GaVS₄ (Cmmm, #65), at p = 5 GPa by PBEsol -> volume 17.5 A^3/atom
Sr₂ZrTiO₆ (P4/mmm, #123) by SevenNet-0 (machine-learned potential) -> volume 13.6 A^3/atom